Calculated properties

near-interface H interstitial at HfO₂ on GaAs(110), 0.2 Å into the GaAs from interface 2, the lower (110) face of GaAs against HfO2, bonded to 1 O at charge +1, bonded to 2 Hf at charge -1 by TASK (remark: one site in one model; one charge is only metastable; its depth differs with its charge; the same calculation in HSE06 missed its lab check) => 0/-1 trap level above the GaAs valence band edge -0.34 eV
an As vacancy near the interface of Al2O3 on Ga-terminated GaAs(001), 1.7 Å into the GaAs from interface 1, the upper cation-terminated (001) face of GaAs against Al2O3, at a site bonded to 4 Ga by HISS (remark: one site in one model; a metastable level in HSE06; the defect moves or rebonds away from this site; the same calculation in HSE06 missed its lab check) => -2/-3 trap level above the GaAs valence band edge 0.67 eV